Computed values

W15Li (Cmmm), middle one of the dopant pairs
functional: DFT-r2SCAN
remark: doubtful
binding energy Eb of the defect pair (negative for attraction): 0.360 eV

Ta4Cr7Mo (P2/m), far pair
functional: HISS
remark: doubtful: it includes the strain energy of another functional's geometry
binding energy Eb of the defect pair (negative for attraction): -0.003 eV